{"formula": "bare GeO2(110) in the rutile structure", "case": "ordered monolayer of the amine C4H11N (R-NH2 → RNH2*, R = butyl), 2.8 × 10¹⁴ molecules/cm², 1 per cell", "xc": "r2SCAN+rVV10 on rev-vdW-DF2 geometries", "remark": "this kind of calculation missed its lab check; sensitive to the slab's thickness; such changes were mostly too negative", "surface-dipole contribution to the work function change on coating (vacuum-level step, no band bending) [eV]": -2.87}
{"formula": "a-HfO2 (6.7 OH/nm²)", "case": "band of the antisymmetric Hf-O stretch of OH bonded to two Hf (mixed with the Hf-O stretch of O bonded to two Hf; the lower in wavenumber of 2 such; 2 modes per cell) at the reacting site after the step O-HfCl3* + H2O → O-HfCl2(OH)* + HCl (earlier: HfCl4 binds at O-H and loses Cl as HCl), 1.2 nm² supercell", "xc": "PBEsol", "remark": "not checked against measurements; one small patch, and a learned potential made the glass; the product may have lower forms; less sure, as it couples to atoms that were held; rough, from few k-points", "infrared intensity per cell, sum of the two in-plane polarizations [km/mol]": 150}
{"formula": "surface reaction CH3CH2I_ads → CH2CH2I_ads + H_ads on Rh(111) with 9.9 × 10¹⁴ cm⁻² of preadsorbed CO", "case": "1.01 nm² surface supercell", "xc": "optB88-vdW//rev-vdW-DF2", "remark": "not checked against measurements", "ΔEr (each adsorbed species calculated separately) [eV]": 0.95}
{"formula": "Ru(10-10) with 6.5 Cl per nm² on its terrace", "case": "etch step *RuO2Cl + *Cl → RuO2Cl2(g) (the Ru is an adatom, and takes Cl from the terrace), 0.92 nm² cell", "xc": "r2SCAN+rVV10", "remark": "not checked against measurements; a higher saddle may lie on the way; r2SCAN+rVV10's magnetism here may be an artefact; the product is barely a minimum; the saddle may be that of another motion", "Ea,rev (from the adsorbed products) [eV]": 0.01}
{"formula": "CH3OH(ads) → CH3(ads) + OH(ads) on Cp-precovered Mo(110) (2.3 (Cp) per nm²)", "case": "1.75 nm² surface supercell", "xc": "RPBE//rev-vdW-DF2", "remark": "not checked against measurements", "ΔEr (each adsorbed species calculated separately) [eV]": -1.42}
{"formula": "reaction Zr(CH2)* → Zr* + CH2* on Al-terminated D023-ZrAl3(110)", "xc": "harmonic transition-state theory on optB88-vdW//rev-vdW-DF2", "remark": "the same calculation in rev-vdW-DF2 missed its lab check on barriers", "log₁₀ of the forward rate constant kf (s⁻¹) at 200 °C": 4.0, "log₁₀ of the forward rate constant kf (s⁻¹) at 300 °C": 5.5, "log₁₀ of the forward rate constant kf (s⁻¹) at 400 °C": 6.6, "common logarithm of the rate constant of the back reaction in s⁻¹ per site, at 300 °C and unit coverages": 5.5}
{"formula": "Ti_Ru substitution at the CSL Σ7 (321)[-111] symmetric tilt boundary in RuAl (CsCl structure)", "case": "solute concentration at the boundary of 1 atom/1.00 nm²", "xc": "PBEsol", "remark": "not checked against measurements", "E_seg,min (from a substitutional site in bulk RuAl, negative if bound) [eV]": -0.67}
{"formula": "amorphous In-Ga oxide (In:Ga = 1:5)", "case": "O atom (of a hydroxyl; neighbours Ga at 1.89 Å (which has 4 O), Ga at 1.90 Å (4 O); H at 1.018 Å; 1.02 Å from the defect) at interstitial H (charge +1; as a hydroxyl; nearest metals Ga at 2.3 Å, Ga at 2.5 Å, Ga at 2.6 Å, Ga at 3.0 Å and Ga at 3.2 Å), 1 eV broadening, energy scale calibrated to ZnO's measured peak", "xc": "r2SCAN with a full core hole", "remark": "not checked against measurements; a learned potential made the glass", "σ_peak of the O K-edge absorption (single peak) [Mb]": 1.85}